First-principles data

We ran GGA-PBEsol on the band of the Si-O stretch of OH bonded to Hf and Si (one mode per cell) at the reacting site before the step O-HfI3* + H2O → O-HfI2(OH)* + HI (earlier: HfI4 binds at O-H and loses I as HI) on α-cristobalite SiO2(101) slab bearing 4.9 single silanols (≡Si-OH) per square nanometer of surface (cell area 1.6 nm²) (remark: not checked against measurements; less sure, as it couples to atoms that were held; rough, from few k-points) and found that its infrared intensity per cell, sum of the two in-plane polarizations is 440 km/mol.